CuTi4Si4 [C2/m] | DFT (r2SCAN) | minimum atomic pair distance r_min: 2.297 Å
YLa4Mg3 [P4/mmm] | hybrid DFT (HSE06) | electronic DOS in a window of about ±0.2 eV centered on the Fermi energy: 1.016 states/eV per atom
Cu6Ag [R-3] | PET-MAD-S 1.6 (machine-learned potential) | atomic volume: 12 Å³ per atom
(1 0 1)-oriented AlTa2 surface [I4/mcm], 13.9 Å slab | DFT-PBEsol | calculated VBM–CBM gap: 0.0 eV [measured: bulk AlTa2 (P42/mnm): band gap 0 eV (metallic, no gap)]
VNb2S6 [P-31m] | rVV10 | formation energy from the elements: -1.1 eV per atom
(1 0 0)-oriented CuAg4 surface [P4/nmm], 7.1 Å slab | hybrid DFT (HSE06) | electronic DOS in a window of about ±0.2 eV centered on the Fermi energy: 0.245 states/eV per atom
PtCuNi2Co [C2] | DFT (r2SCAN) | atomic volume: 12 Å³ per atom
(1 1 0)-oriented MgCN2 surface [I-42d], 6.3 Å slab | HISS | calculated E_g (direct): 6.290 eV